{"formula": "hydroxylated monoclinic HfO2(-111) surface (2.3 terminal OH/nm², 2.3 bridging OH/nm²)", "case": "O atom (in C11H19O2; bonded to C, and to Hf of the surface; accepting an H bond from O; one of 2 alike) of reacted 2,2,6,6-tetramethyl-3,5-heptanedione (enol) (split into C11H19O2 (on Hf) and H (on O)), coverage 0.57 per nm²", "xc": "r2SCAN on r2SCAN+rVV10 geometries", "remark": "other products may be lower", "net Bader charge of the oxygen atom in the ground state [e]": -1.28, "Bader charge of O with the core hole (hole charge included) [e]": -0.76, "Bader electrons gained by the adsorbate upon core-hole creation (overestimates the charge transfer)": 0.18, "range of initial-state O 1s core-level shifts among like atoms (max − min) [eV]": 0.22}
{"formula": "hydroxylated monoclinic ZrO2(-111), with 4.5 bridging OH per nm²", "case": "surface Zr atom (bonded to 6 O; 1.3 Å below the adsorbate-free surface's top heavy atom) beside intact adsorbed GaMe3, coverage 0.75 per nm²", "xc": "HSE06 ΔSCF on r2SCAN+rVV10 geometries", "remark": "its lab check passed, but had no case like this; a bond of the surface opens; less sure, as electrons probably drifted into a level that the hole pulls down; less sure for a transition metal in a compound", "Zr 3d5/2 core-level shift with respect to the substrate line [eV]": 0.41}
{"formula": "reaction Me-amd* → CH3NC(CH3)NCH2* + H* on Al/Cu-terminated η2-CuAl(001) (axes b < c < a)", "case": "Me-amd: N,N'-dimethylacetamidinate", "xc": "harmonic transition-state theory on rev-vdW-DF2", "remark": "this method missed its lab check on barriers", "log10 of the forward rate coefficient in s⁻¹ at 200 °C": -3.4, "log10 of the forward rate coefficient in s⁻¹ at 300 °C": -0.6, "log10 of the forward rate coefficient in s⁻¹ at 400 °C": 1.3, "log10 of the reverse rate coefficient in s⁻¹ per surface site at 300 °C, for unit coverages of the reacting species": 0.2}
{"formula": "(0001) face of beta-Si3N4 bearing 6.0 NH2 and 6.0 NH species per square nanometre", "case": "C atom (in C3NiO3; bonded to O and Ni; one of 3 alike) of the adsorbed product of the step Ni(CO)4 → Ni(CO)3* + CO, coverage 0.67 per nm²", "xc": "r2SCAN+rVV10", "remark": "the product may have lower forms", "bonded C–O distance [angstrom]": 1.15, "bonded C–Ni distance [angstrom]": 1.77, "perpendicular height above the outermost heavy atom of the adsorbate-free substrate [angstrom]": 2.7}